Simulation summary

We ran rev-vdW-DF2 on SiH3N(CH3)2* on Si-terminated C54-TiSi2(111) with 1.7 preadsorbed C6H6* per nm² (cell cross-section 1.82 nm^2) and found that its longest Si-H bond length in the adsorbate is 1.77 Å. We ran r²SCAN with half a core hole on an O atom (neighbours Ga at 1.87 Å (which has 4 O), Zn at 1.90 Å (3 O), Zn at 1.97 Å (4 O), Zn at 2.15 Å (4 O); 2.75 Å from the defect) at an O vacancy (charge +2; the missing O was bonded to 4 Zn; nearest metals Zn at 2.3 Å, Zn at 2.5 Å, Zn at 2.7 Å, Zn at 2.7 Å and Ga at 3.3 Å) in amorphous Ga-Zn oxide (Ga:Zn = 1:1) (1 eV broadening, energy scale calibrated to ZnO's measured peak) (remark: not checked against measurements; a learned potential made the glass) and found that its maximum cross-section σ_max of the 1st of 5 O K-edge absorption peaks is 1.00 Mb, its σ_peak (O K-edge, 2nd of 5 peaks) is 1.00 Mb, its absolute height of the 3rd of 5 oxygen K-edge absorption peaks is 1.01 Mb, its O K-edge XAS peak cross-section (peak 4 of 5) is 0.65 Mb and its O K-edge XAS peak cross-section (peak 5 of 5) is 0.69 Mb. When an O atom (bonded to 1 H at 0.97 Å and 3 Hf at 2.21 to 2.41 Å; bonded to the added H; 2.9 Å into the amorphous HfO2 from the interface) at interstitial H (charge +1; 3.3 Å into the amorphous HfO2 from the interface) in a stack of amorphous HfO2 film on amorphous InGaZnO4 is calculated with HSE06 ΔSCF (remark: atoms' shifts narrowly missed their lab check; one small model of the interface), the defect-induced shift in the O 1s binding energy of the same atom is 2.23 eV. We ran RPBE//r²SCAN+rVV10 on the reaction PH3(g) → PH2* + H* (dissociative adsorption; PH2 goes to the In atom and H to the As atom) at two bonded surface atoms (bare In and bare As) on unpassivated clean GaAs(110) surface (periodic surface cell, 1.35 nm²) (remark: r2SCAN+rVV10 missed its lab check on barriers; the adsorbed state is at another site) and found that its energy barrier measured from the adsorbed state is 1.43 eV. When the reaction CH2NC(CH3)NCH* → CHNC(CH3)NCH* + H* on Al/Ru-terminated RuAl(110) is calculated with harmonic transition-state theory on optB88-vdW//rev-vdW-DF2 (remark: the same calculation in rev-vdW-DF2 missed its lab check on barriers), the log10 of the rate constant of the forward reaction in s⁻¹ at 200 °C is 11.0, the log10 of the rate constant of the forward reaction in s⁻¹ at 300 °C is 11.4, the log10 of the rate constant of the forward reaction in s⁻¹ at 400 °C is 11.7 and the log10 kb (s⁻¹ per site, unit coverages) at 300 °C is 8.3. We ran r2SCAN on Ag at the Σ5 (310)[001] symmetric tilt grain boundary in fcc Ir (substituting on the most compressed Ir site, one solute atom per 0.94 nm²) (remark: this method missed its lab check) and found that its impurity segregation energy with respect to the substitutional position in bulk Ir (negative = attractive) is 0.14 eV. We ran r²SCAN+rVV10 on r²SCAN geometries on an added Ir atom in a-Hf2Si2O5N2 (Fermi energy at midgap) (remark: not checked against measurements; a learned potential made the glass; no lower charge was tried) and found that its energetically favoured charge state is 0.00 e. When the reaction CH3CH(CH3)OH* → CH3CH(CH3)O* + H* on Mo(110) precovered with 2.7 CH2CHCH2 per nm² (1.12 nm² cell) is calculated with rev-vdW-DF2 (remark: this method missed its lab check on clean surfaces' barriers; the barrier may be too high, as the path starts above the reactants' lowest state), the activation barrier relative to the adsorbed reactant is 0.49 eV and the transition-state energy relative to that on the clean surface, both referenced to the gas phase is 0.53 eV.